Within DFT-PBE, a two-dimensional structure of ordered HfS$_{0.5}$Se$_{1.5}$ is found to have a length of lattice vector a of 3.743 Å, a b-axis lattice constant of 12.95 Å, a nearest-neighbor distance averaged over all atoms of 2.630 Å and a separation of the outermost nuclei along the surface normal of 3.261 Å.
Within DFT (r2SCAN), ordered Ba$_{0.5}$Ca$_{0.5}$TiO$_{3}$ (Fm$\bar{3}$m) (-0.75% (111) biaxial strain) is found to have a length of lattice vector a of 7.829 Å, a crystal density of 5.109 g/cc, a nearest-neighbor distance averaged over all atoms of 2.117 Å, a d$_{min}$(O–first shell) of 1.957 Å, a longest O–neighbour distance in the first coordination sphere of 1.958 Å and a strain perpendicular to the (111) plane of 0.462 %.